Calculated properties

the gas-phase reaction ZrHCl3 → ZrCl3 + H; PBE0-D3(BJ); Zr-H bond length to the leaving ligand in the reactant: 1.824 angstrom; total Wiberg-Mayer bond order to the leaving ligand: 0.87; relaxed stretching force constant of the bond being broken: 175 N/m; QTAIM charge of the leaving ligand in the reactant: -0.49 e; electronic dissociation energy to unrelaxed fragments: 301 kJ mol⁻¹